First-principles data

[LAK on r2SCAN geometries] Zn-site-doped ZnO (P63mc, [Re]/([Re]+[Zn]) = 2.78%, N_Re = 1.2×10²¹ cm⁻³), periodic neutral dopants, r2SCAN lattice of the undoped material, dopant site symmetry 1, SOC not included (remark: not checked against measurements; another form is close in energy, and other methods may prefer it): mean position of the minority-spin Re d resonance in the conduction band with respect to the valence band top = 3.83 eV, onset of the minority-spin Re d-derived conduction-band states above the VBM = 3.10 eV, top of the minority-spin-channel Re d band inside the conduction band, referenced to the VBM = 4.78 eV, occupied fraction of the Re d-derived minority-spin level inside the conduction band = 0.0 %, Re-projected weight of the minority-spin Re d level within the conduction band = 56 %